{"compound": "gas-phase electron-impact dissociative ionization GaCl2(AsH3) + e⁻ → AsH3⁺ + GaCl2 + 2e⁻", "method": "PBE0-D3(BJ)//ωB97X-D3(BJ)", "remark": "not checked against measurements", "thermochemical threshold energy at 0 K [eV]": 10.10}
{"compound": "gas-phase dissociative ionization e⁻ + TeH(NEtMe) → Te(NEtMe) + H⁺ + 2 e⁻", "method": "CCSD(T)//ωB97X-D3(BJ)", "remark": "not checked against measurements", "thermochemical threshold energy at 0 K [eV]": 16.13}
{"compound": "the gas-phase ion-pair formation e⁻ + BBr3(NCMe) → BBr2(NCMe)⁺ + Br⁻ + e⁻", "system": "NCMe: acetonitrile", "method": "B2GP-PLYP-D3(BJ)//ωB97X-D3(BJ)", "remark": "not checked against measurements", "thermochemical threshold energy at 0 K [eV]": 6.00}
{"compound": "gas-phase ion-pair formation e⁻ + Mo(NtBu)(OH)2 → Mo(NtBu)(OH)⁺ + OH⁻ + e⁻", "method": "r2SCAN-D4//ωB97X-D3(BJ)", "remark": "not checked against measurements; a ground state's spin is unsure", "thermochemical threshold energy at 0 K [eV]": 9.41}